Calculated properties

| compound | symmetry | theory | largest persistent d-electron local moment in the paramagnet [μB] | largest instantaneous d-shell magnetic moment [μB] |
|---|---|---|---|---|
| Mn5Si3 | P63/mcm | PBEsol+DMFT | 0.935 | 2.156 |